First-principles data

Dy1 K1 Se2 (R3̄m) by r²SCAN+rVV10 → density ρ 5.26 g/cm^3, energy above the lowest-energy combination of other phases -199 meV atom⁻¹
B2 S4 Sr1 (P2₁/c) by r2SCAN → density ρ 2.97 g/cm^3, energy above the lowest-energy combination of other phases -18 meV atom⁻¹, atomization energy per atom 4.81 eV atom⁻¹
LiTiO(AsO4) (Pnma) by r²SCAN+rVV10 → density ρ 3.82 g/cm^3, energy above the lowest-energy combination of other phases -4 meV atom⁻¹, atomization energy per atom 5.36 eV atom⁻¹
C6 Ti1 V5 (C2/m) by r2SCAN → density ρ 5.71 g/cm^3, energy above the lowest-energy combination of other phases 60 meV atom⁻¹, atomization energy per atom 6.75 eV atom⁻¹, density of states at the Fermi energy 0.51 per eV per atom
MoTeS (R3m) by r²SCAN+rVV10 → density ρ 6.65 g/cm^3, energy above the lowest-energy combination of other phases 56 meV atom⁻¹, atomization energy per atom 4.45 eV atom⁻¹
C2 W1 Y1 (Pnma) by PBEsol → density ρ 9.69 g/cm^3, energy above the lowest-energy combination of other phases 14 meV atom⁻¹, density of states at the Fermi energy 0.30 per eV per atom
O16 Pt3 S4 Ti1 (P1) by r2SCAN → density ρ 5.45 g/cm^3, energy above the lowest-energy combination of other phases 161 meV atom⁻¹, atomization energy per atom 4.45 eV atom⁻¹
Mg2Rh (I4/mmm) by r2SCAN → density ρ 5.00 g/cm^3, energy above the lowest-energy combination of other phases -28 meV atom⁻¹, atomization energy per atom 3.38 eV atom⁻¹, density of states at the Fermi energy 0.30 per eV per atom
F48 Pd1 Sb7 Te16 (P1) by r²SCAN+rVV10 → density ρ 5.06 g/cm^3, energy above the lowest-energy combination of other phases 137 meV atom⁻¹, atomization energy per atom 3.40 eV atom⁻¹
Fe2 Mg1 Y6 (Immm) by r2SCAN → density ρ 4.60 g/cm^3, energy above the lowest-energy combination of other phases 58 meV atom⁻¹, atomization energy per atom 3.95 eV atom⁻¹, density of states at the Fermi energy 0.98 per eV per atom
B1 C1 Li1 (P6̄m2), no spin by r2SCAN → density ρ 2.15 g/cm^3, atomization energy per atom 5.56 eV atom⁻¹, density of states at the Fermi energy 0.038 per eV per atom
Y16Mo15O48Se (P-1) by r²SCAN+U → density ρ 6.19 g/cm^3, energy above the lowest-energy combination of other phases 70 meV atom⁻¹
Au2 Cd1 S3 Se1 Sn1 (Cm) by r²SCAN+rVV10 → density ρ 6.81 g/cm^3, energy above the lowest-energy combination of other phases 141 meV atom⁻¹, atomization energy per atom 3.32 eV atom⁻¹
In2 S4 Sc1 (R3̄m) by r²SCAN+rVV10 → density ρ 3.98 g/cm^3, energy above the lowest-energy combination of other phases 133 meV atom⁻¹, atomization energy per atom 4.25 eV atom⁻¹, density of states at the Fermi energy 0.48 per eV per atom
tetragonal LaC₂ (I4/mmm) by r²SCAN+rVV10 → density ρ 5.32 g/cm^3, energy above the lowest-energy combination of other phases -17 meV atom⁻¹, atomization energy per atom 6.88 eV atom⁻¹, density of states at the Fermi energy 0.33 per eV per atom; vs lab value: density 5.319 g/cm³ (CaC2 type)
SrSi7P10 (P1) by r2SCAN → density ρ 2.69 g/cm^3, energy above the lowest-energy combination of other phases -5 meV atom⁻¹, atomization energy per atom 4.14 eV atom⁻¹
C1 Ga1 La3 (Pm3̄m) by r2SCAN → density ρ 5.93 g/cm^3, energy above the lowest-energy combination of other phases 64 meV atom⁻¹, atomization energy per atom 4.80 eV atom⁻¹, density of states at the Fermi energy 0.62 per eV per atom
Cu30 H1 Si2 (P4/mmm), no spin by r2SCAN → density ρ 8.81 g/cm^3, atomization energy per atom 3.90 eV atom⁻¹, density of states at the Fermi energy 0.286 per eV per atom
half-Heusler ScAuSn (F4̄3m) by r²SCAN+rVV10 → density ρ 8.97 g/cm^3, energy above the lowest-energy combination of other phases -158 meV atom⁻¹, atomization energy per atom 4.69 eV atom⁻¹
rhombohedral Sb₂Te₃ by optB86b-vdW → density ρ 6.38 g/cm^3, energy above the lowest-energy combination of other phases -31 meV atom⁻¹; vs lab value: density 6.5 g/cm³ (rhombohedral)
Co2 O7 P2 (P2₁/c) by r²SCAN+U+rVV10 → density ρ 4.14 g/cm^3, energy above the lowest-energy combination of other phases -24 meV atom⁻¹
C6 N6 O3 (P6₃/m) by r²SCAN+rVV10 → density ρ 1.65 g/cm^3, energy above the lowest-energy combination of other phases 245 meV atom⁻¹, atomization energy per atom 5.76 eV atom⁻¹
B4 Be2 Mo5 (Cmmm) by r2SCAN → density ρ 8.01 g/cm^3, energy above the lowest-energy combination of other phases 30 meV atom⁻¹, atomization energy per atom 5.94 eV atom⁻¹, density of states at the Fermi energy 0.34 per eV per atom
BaZnIn3 (I4mm) by r2SCAN → density ρ 6.63 g/cm^3, energy above the lowest-energy combination of other phases -3 meV atom⁻¹, atomization energy per atom 2.62 eV atom⁻¹, density of states at the Fermi energy 0.37 per eV per atom